r2SCAN+rVV10 predicts that 2H-LiNbS2 [P63/mmc] has an average effective mass of the heavier carrier of 0.61 m_e. r2SCAN+rVV10 predicts that Tl3AsSe3 [R3m] has an average effective mass of the heavier carrier of 0.63 m_e. r2SCAN meta-GGA predicts that chalcopyrite CdGeP2 [I-42d, no. 122] has an average effective mass of the heavier carrier of 0.34 m_e. r2SCAN meta-GGA gives PbS2 (lead sulfide) [I4/mcm, no. 140] an average effective mass of the heavier carrier of 0.21 m_e. r2SCAN+rVV10 gives BaCd2Sb2 (barium cadmium antimonide) [P-3m1, no. 164] an average effective mass of the heavier carrier of 0.29 m_e. r2SCAN+rVV10 gives Ba3Pb5S8 (barium lead sulfide) [R-3m, no. 166] an average effective mass of the heavier carrier of 0.33 m_e. r2SCAN meta-GGA predicts that anti-Ruddlesden-Popper Ba4Sb2O [I4/mmm, no. 139] has an average effective mass of the heavier carrier of 0.40 m_e. r2SCAN meta-GGA predicts that TlTaS3 [Pnma] has an average effective mass of the heavier carrier of 1.27 m_e. r2SCAN meta-GGA predicts that Ta2NbN3S3 [P-1, no. 2] has an average effective mass of the heavier carrier of 0.56 m_e. r2SCAN meta-GGA predicts that CaZr(BO3)2 [R-3, no. 148] has an average effective mass of the heavier carrier of 2.37 m_e and a mean effective mass ratio max(m_e*, m_h*)/min(m_e*, m_h*) of 1.08. r2SCAN meta-GGA predicts that Tl2BaO4 (thallium barium oxide) [Pnma, no. 62] has an average effective mass of the heavier carrier of 3.78 m_e. r2SCAN meta-GGA predicts that SrCd2Sb2 (strontium cadmium antimonide) [P-3m1, no. 164] has an average effective mass of the heavier carrier of 0.30 m_e. r2SCAN+rVV10 gives K3OBr [Pm-3m, no. 221] an average effective mass of the heavier carrier of 1.83 m_e. r2SCAN meta-GGA gives SrZn2P2 (strontium zinc phosphide) [P-3m1, no. 164] an average effective mass of the heavier carrier of 0.37 m_e. r2SCAN+rVV10 predicts that ZnBe2I4Br2 [P-4n2, no. 118] has an average effective mass of the heavier carrier of 2.37 m_e and a mean effective mass ratio max(m_e*, m_h*)/min(m_e*, m_h*) of 5.28. r2SCAN+rVV10 gives LiAgBr2 (lithium silver bromide) [I-42d, no. 122] an average effective mass of the heavier carrier of 2.67 m_e and a mean effective mass ratio max(m_e*, m_h*)/min(m_e*, m_h*) of 7.32.